Simulation summary

DFT-PBEsol run on ordered W0.5Mo0.5, (100)-oriented film, about 8 Å thick finished: density of electronic states g(E) within roughly 0.2 eV on either side of the Fermi level = 1.339 states/eV per atom
WC run on Cu2Ni(010) surface [Immm], 8.8 Å film (remark: doubtful) finished: density of electronic states g(E) within roughly 0.2 eV on either side of the Fermi level = 0.760 states/eV per atom
DFT-PBEsol run on Ta3Ge2Si4, (001)-oriented film, about 13 Å thick ({0001} on the underlying hexagonal axes) finished: density of electronic states g(E) within roughly 0.2 eV on either side of the Fermi level = 0.610 states/eV per atom
optB88-vdW run on rock-salt ZrC [Fm-3m], (001) surface, 18.8 Å film finished: density of electronic states g(E) within roughly 0.2 eV on either side of the Fermi level = 0.137 states/eV per atom